Simulation summary

Crystal; System; Functional; Remark; Result
a-Nb2O5; reaction Nb-O + NH3 → Nb-NH2 + H-O of one molecule with one Nb-O bond, for one representative 2.05 Å Nb–O bond, attacked Nb coordinated by 7 O, leaving O by 2 Nb, Nb–O–Nb angle 110°; transition-state theory on r2SCAN+rVV10; "not checked against measurements; a learned potential made the glass; other bonds change too; may be several orders of magnitude too high; the search is unsure in glasses with a metal; the attacked bond doesn't fully break; no tunnelling or back reaction"; base-10 logarithm of the per-bond reaction rate in s⁻¹ under equilibrium with the gas phase (p = 1 bar, T = 25 °C) -20.3
amorphous Zr2Al2O7; reaction Zr-O + NH3 → Zr-NH2 + H-O of one molecule with one Zr-O bond, at one 2.02 Å bond picked as typical, with the attacked Zr bonded to 7 O, and the leaving O to 1 Al and 2 Zr at angles of 106° and 121° to the bond; transition-state theory on r2SCAN+rVV10; "not checked against measurements; a learned potential made the glass; other bonds change too; the search is unsure in glasses with a metal; the attacked bond doesn't fully break; includes a lasting rearrangement of the glass; no tunnelling or back reaction"; "base-10 logarithm of the per-bond reaction rate in s⁻¹ under equilibrium with the gas phase (p = 1 bar, T = 400 °C) -20.0; base-10 logarithm of the per-bond reaction rate in s⁻¹ under equilibrium with the gas phase (p = 1 bar, T = 900 °C) -9.5"